ωB97M-V/SMD//B3LYP-D4 predicts that intermediate 2 of Nb-O bond cleavage of NbO(OH)2-ONbO(OH)2, a cluster model of Nb2O5, by H2O2 in water with the O-O bond of H2O2 kept intact (3 further explicit waters, etchant at 1 mol/L, a path on which the metal first binds the new group; at this point: with the bond whole and a new group other than water on the metal) has a Nb-O WBO (bond to leaving group) of 0.23.